Q: What does r2SCAN+D3(BJ) give for Bi4I3Br (Cm)?
A: The CBM effective mass is 0.21 m₀.

Q: What does rigid-ion Morse (force field) give for the (010) surface of monoclinic ZrO2 (P21/c) (7.9 Å film)?
A: The surface energy σ is 3.82 J m-2.
When ZrO2 (monoclinic, P21/c) is measured, the mean surface energy is 1.9 J/m² (surface enthalpy, derived from experimental data).